Calculated properties

crystal & symmetry & case & functional & remark & result & experiment \\
\hline
O8 Si3 Sn1 & Immm, No. 71 & - & DFT (PBEsol) & - & electron effective mass 0.34 m_e & - \\
Ge2 N2 O1 & - & thin (110)-oriented layer, roughly 9 angstroms thick & r2SCAN meta-GGA & - & electron affinity 5.04 eV & - \\
Pd1 Pt3 Si1 Sn3 Ti4 & R3m, No. 160 & - & rVV10 & - & calculated band gap 0.76 eV & - \\
In8 S3 Se3 Te2 & P3m1, No. 156 & - & PBE+D3(BJ) & - & volume 29.4 Å³/atom & - \\
Al8Se7S & Cm & - & HSE06 hybrid DFT & - & calculated widest gap near the Fermi level 1.888 eV; calculated gap between filled and empty levels 1.888 eV & - \\
Mg1 O4 Zn3 & Amm2, No. 38 & (010) slab, 11.9 Å thick film & PBE+D3 & doubtful: it includes the strain energy of another functional's geometry & surface energy 2.84 J/m2 & - \\
CuPt-type Ga2AsSb & - & - & PBE+D3(BJ) & - & density of states within about 0.4 eV of the Fermi level 0.048 states/eV per atom & - \\
sulvanite Cu3NbSe4 & P-43m & - & r²SCAN+D3(BJ)-ATM & - & static dielectric constant 7.4 & - \\
Li2 Na2 Se1 Te1 & R3m, No. 160 & neutral selenium vacancy, 24-atom supercell & r²SCANh & - & calculated gap between filled and empty levels 1.304 eV & - \\
N2 Ti1 Zr1 & C2/m, No. 12 & (010) slab, 4.7 Å thick film & DFT (PBEsol) & - & density of states within about 0.2 eV of the Fermi level 0.516 states/eV per atom & - \\
Cs2 F1 N1 & Imm2, No. 44 & (100) slab, 7.4 Å thick film & r2SCAN meta-GGA & - & ionization potential 4.28 eV & - \\
α-Ga2O3 & R-3c & - & DFT (PBE) & - & calculated smallest direct gap 3.011 eV & smallest direct gap = 5.3 eV (α (corundum)) \\
Co3 Li1 Na2 O6 & C2/m, No. 12 & (100) slab, 6.3 Å thick film & LDA+U & - & electron affinity 2.79 eV & - \\
Cl1 Mg2 P1 & P-6m2, No. 187 & (11-20) slab, 11.2 Å thick film & r²SCAN+rVV10 & - & ionization potential 5.12 eV & - \\
C5 Ti8 & R-3m, No. 166 & - & DFT (PBE) & - & lattice constant a 6.134 Å; lattice constant c 14.88 Å & a = 6.115, c = 14.9 Å (trigonal ordered) \\
C1 Ge2 Si3 & Cm, No. 8 & substitutional nitrogen impurity at the carbon site (site 1 of 2), substitution level 1/6 & r2SCAN meta-GGA & - & density of states within about 0.4 eV of the Fermi level 0.108 states/eV per atom & - \\